Calculated properties

Al6P3SbAs2 (Cm, no. 8) by TASK => m_h* (harmonic average over directions) 0.393 m₀
In2Ge2Te7 (Fd-3m) by HSE06 => calculated energy gap 0.00 eV
InAl4As3Sb2 (Imm2, no. 44) by WC => electron band mass 0.09 m₀
MgCuO2 (Cmme, no. 67), uniaxial strain ∥ [010]: +3% by r2SCAN => average strain perpendicular to the loading direction -1.164 %
MnTe (manganese telluride) (Cmc21, no. 36) by SevenNet-0 (machine-learned potential) (remark: doubtful) => highest Γ-point phonon frequency of the simulation cell 166.5 cm^-1
K2LiAs (R3m, no. 160) by TASK => calculated energy gap 1.95 eV
Zn2SiGeSe6 (R3), -1.5% uniaxial strain along [0001] by DD-r2SCANH => calculated energy gap 1.05 eV
InAl2Ga4P4Sb3 (Cm, no. 8) by vdW-DF-C09 (remark: doubtful: it includes the strain energy of another functional's geometry) => ΔH_mix relative to InGa6P4Sb3 (Cm) and InAl6P4Sb3 (Cm) -8.726 meV/atom
NaBTiO4 (I-4, no. 82) by HSE06+BSE => E_b^exc of the direct-exciton ground state 2.121 eV, lowest bright exciton energy 4.224 eV, n(589 nm) with excitonic effects 1.819
Cd4S3Te (Cm, no. 8) by PET-OMat-S (machine-learned potential) => V/N 28.5 Å3/atom
ZnAlSbTe (R3m, no. 160), uniaxial strain ∥ [1-100]: -1% by r2SCAN => static k value 11.1
KRbPdH2 (Cmcm, no. 63) by MACE-MPA-0 (machine-learned potential) => V/N 22.7 Å3/atom
Ti2TaAl5 (Pmmm, no. 47) by MACE-MPA-0 (machine-learned potential) => V/N 16.0 Å3/atom
Mn3Pb (P63/mmc) by PBEsol => density of states within about 0.2 eV of the Fermi energy 1.346 states/eV per atom, spin polarisation near the Fermi level 38.24 %, largest single-site spin moment (m_max) 1.602 μ_B
InSbSeTe2 (C2/m, no. 12), uniaxial strain ∥ [010]: +1% by BEEF-vdW => V/N 32.8 Å3/atom
PdPt5Ge3 (Amm2, no. 38) by LDA => V/N 14.9 Å3/atom